Calculated properties

| compound | symmetry | case | method | remark | result |
|---|---|---|---|---|---|
| monoclinic TaW5 | C2/m | - | DFT (LDA) | doubtful: it includes the strain energy of another functional's geometry | formation energy from the elements -0.06 eV/atom |
| wurtzite-stannite Cu2HgSiS4 | - | Hf-for-Hg substitution, 1-in-4 replacement | HSE03 | - | calculated largest eigenvalue gap in the neighborhood of the Fermi level 0.923 eV; calculated HOMO-LUMO gap 0.923 eV |
| LaNi2SbN | Cmcm | - | DFT-PBEsol | - | V/N 15.9 Å^3/atom |
| trigonal Pu2O3 | P-3m1 | neutral vacant Pu site, 30-atom supercell | DFT-PBEsol | - | mean outward NN displacement Δr around the defect 0.270 Å; largest atomic shift in the host crystal 0.843 Å |